Calculations on a Br atom (bonded to 3 Ir of the surface) of reacted TiBr4 (split into Br3Ti (on Ir and O) and Br (on Ir)) on Ir(111) with a quarter monolayer of O adsorbed at fcc hollows in a (2×2) pattern (areal coverage of 0.98 per square nanometer) with PBEsol ΔSCF on r2SCAN+rVV10 geometries (remark: not checked against measurements; other products may be lower) yield a ΔBE(Br 3d5/2) vs. Br bonded to Ti in TiBr4(g) (adsorbate-free surface work function Φ added) of -1.21 eV.
With r2SCAN ΔSCF on r2SCAN+rVV10 geometries, we obtain for a Br atom (bonded to 3 Ru of the surface) of reacted TiBr4 (split into Br3Ti (on O and Ru) and Br (on Ru)) on (0001) face of ruthenium with 25% of its hcp hollows filled by oxygen in a 2×2 superstructure (areal coverage of 0.99 per square nanometer) (remark: not checked against measurements; other products may be lower) a ΔBE(Br 3d5/2) vs. Br bonded to Ti in TiBr4(g) (adsorbate-free surface work function Φ added) of -1.70 eV, a Br 3d5/2 BE shift, initial-state part (adsorbate-free surface WF added, reference: Br bonded to Ti in gas-phase TiBr4) of 0.92 eV and an electronic relaxation part of the work-function-corrected bromine 3d5/2 XPS shift vs. Br attached to Ti in TiBr4 vapour (Φ of the adsorbate-free surface added) of -2.62 eV.
With PBEsol ΔSCF on r2SCAN+rVV10 geometries, we obtain for a Br atom (bonded to Br, and to Hf of the surface) of intact adsorbed Br2 on surface-hydroxylated m-HfO2(-111) (2.3 OH_t and 2.3 OH_br per nm²) (areal coverage of 0.76 per square nanometer) (remark: not checked against measurements; less sure, as electrons probably drifted into a level that the hole pulls down) a Br 3d5/2 core-level shift with respect to Br bound to another Br in gaseous Br2 of -2.08 eV.